Simulation summary

| crystal | case | functional | remark | result |
|---|---|---|---|---|
| reaction Ta(N(CH3)2)3(NH)* → Ta(HN(CH3)2)(N(CH3)2)2N* on N-terminated ε-TaN(10-11) | - | harmonic transition-state theory on r2SCAN+rVV10//rev-vdW-DF2 | the same calculation in rev-vdW-DF2 missed its lab check on barriers | base-10 logarithm of the forward reaction rate constant in s⁻¹ at 200 °C -0.7; base-10 logarithm of the forward reaction rate constant in s⁻¹ at 300 °C 1.7; base-10 logarithm of the forward reaction rate constant in s⁻¹ at 400 °C 3.4; log10(k_rev/s⁻¹) at 300 °C 5.3 |
| the reaction cyclo[SiSiSi]* → SiSiSi* on Ru(10-15) | - | harmonic transition-state theory on r2SCAN+rVV10//rev-vdW-DF2 | the same calculation in rev-vdW-DF2 missed its lab check on barriers; an adsorbate's atoms are at most weakly bonded to each other | base-10 logarithm of the forward reaction rate constant in s⁻¹ at 200 °C 1.7; base-10 logarithm of the forward reaction rate constant in s⁻¹ at 300 °C 3.7; base-10 logarithm of the forward reaction rate constant in s⁻¹ at 400 °C 5.0; log10(k_rev/s⁻¹) at 300 °C -4.9 |
| cleavage of bromine from surface-bound SiHBr2, with SiHBr and Br both staying adsorbed, on C54-TiSi2(111) terminated by silicon | - | harmonic transition-state theory on RPBE//rev-vdW-DF2 | the saddle has no imaginary mode on a rigid slab | base-10 logarithm of the forward reaction rate constant in s⁻¹ at 200 °C 12.2; base-10 logarithm of the forward reaction rate constant in s⁻¹ at 300 °C 12.3; base-10 logarithm of the forward reaction rate constant in s⁻¹ at 400 °C 12.3; log10 of the reverse rate constant in s⁻¹ at 300 °C, per site at unit coverages 10.3 |
| the reaction SiCl3CH3* → SiCl2CH3* + Cl* on Ni(111) | - | harmonic transition-state theory on RPBE//rev-vdW-DF2 | the reactant is unbound in this method, so this means little | base-10 logarithm of the forward reaction rate constant in s⁻¹ at 200 °C 2.4; base-10 logarithm of the forward reaction rate constant in s⁻¹ at 300 °C 4.2; base-10 logarithm of the forward reaction rate constant in s⁻¹ at 400 °C 5.4 |
| reaction Ir(cod)* + O* → Ir* + cyclo[CH(O)CH2CH2CHCHCH2CH2CH]* on Ir(211) | cod: 1,5-cyclooctadiene | harmonic transition-state theory on r2SCAN+rVV10//rev-vdW-DF2 | the same calculation in rev-vdW-DF2 missed its lab check on barriers; a much lower path may exist; only an estimate, as no saddle converged; further bonds break past the saddle | log10 k_fwd (s⁻¹ per site, unit coverages) at 200 °C -27.1; log10 k_fwd (s⁻¹ per site, unit coverages) at 300 °C -20.1; log10 k_fwd (s⁻¹ per site, unit coverages) at 400 °C -15.2; log10 of the reverse rate constant in s⁻¹ at 300 °C, per site at unit coverages -8.9 |
| conversion of adsorbed MoO(NH)Cl4 to adsorbed MoO(HCl)NCl3 on Mo/N-terminated β-Mo2N(001) | - | harmonic transition-state theory on r2SCAN+rVV10//rev-vdW-DF2 | the same calculation in rev-vdW-DF2 missed its lab check on barriers; the barrier may be too low, as DFT didn't follow the whole path | base-10 logarithm of the forward reaction rate constant in s⁻¹ at 200 °C -1.6; base-10 logarithm of the forward reaction rate constant in s⁻¹ at 300 °C 1.0; base-10 logarithm of the forward reaction rate constant in s⁻¹ at 400 °C 2.9; log10(k_rev/s⁻¹) at 300 °C 2.0 |
| Mo(321): SiHSiH* → 2 SiH* | - | harmonic transition-state theory on r2SCAN+rVV10//rev-vdW-DF2 | the same calculation in rev-vdW-DF2 missed its lab check on barriers | base-10 logarithm of the forward reaction rate constant in s⁻¹ at 200 °C 7.2; base-10 logarithm of the forward reaction rate constant in s⁻¹ at 300 °C 8.2; base-10 logarithm of the forward reaction rate constant in s⁻¹ at 400 °C 9.0; log10 of the reverse rate constant in s⁻¹ at 300 °C, per site at unit coverages 5.9 |
| transfer of hfac from adsorbed Rh(hfac)(CO) to the Rh(111) surface to leave adsorbed Rh(CO) | hfac: hexafluoroacetylacetonate | harmonic transition-state theory on r2SCAN+rVV10//rev-vdW-DF2 | the same calculation in rev-vdW-DF2 missed its lab check on barriers; the slab's lower magnetic state isn't used | base-10 logarithm of the forward reaction rate constant in s⁻¹ at 200 °C 6.5; base-10 logarithm of the forward reaction rate constant in s⁻¹ at 300 °C 7.6; base-10 logarithm of the forward reaction rate constant in s⁻¹ at 400 °C 8.3; log10 of the reverse rate constant in s⁻¹ at 300 °C, per site at unit coverages 8.6 |
| reaction cyclo[C(CH2CH3)CH2CH2CHCH]* → EtCpH* + H* on Co/Si-terminated CoSi2(110) | EtCpH: 1-ethylcyclopentadiene | harmonic transition-state theory on optB88-vdW//rev-vdW-DF2 | the same calculation in rev-vdW-DF2 missed its lab check on barriers | base-10 logarithm of the forward reaction rate constant in s⁻¹ at 200 °C 5.1; base-10 logarithm of the forward reaction rate constant in s⁻¹ at 300 °C 6.4; base-10 logarithm of the forward reaction rate constant in s⁻¹ at 400 °C 7.3; log10 of the reverse rate constant in s⁻¹ at 300 °C, per site at unit coverages 6.3 |
| elementary step MoO2I* → MoO2* + I* on Si-terminated MoSi2(10-11) (hexagonal phase) | - | harmonic transition-state theory on RPBE//rev-vdW-DF2 | the barrier may be too low, as DFT didn't follow the whole path | base-10 logarithm of the forward reaction rate constant in s⁻¹ at 200 °C 5.1; base-10 logarithm of the forward reaction rate constant in s⁻¹ at 300 °C 6.3; base-10 logarithm of the forward reaction rate constant in s⁻¹ at 400 °C 7.2 |